{"formula": "Na8Mo2N4SO3", "sg": "No. 1", "xc": "DFT (r2SCAN)", "remark": "doubtful", "hole mass (harmonic mean over directions) [m_e]": 6.508}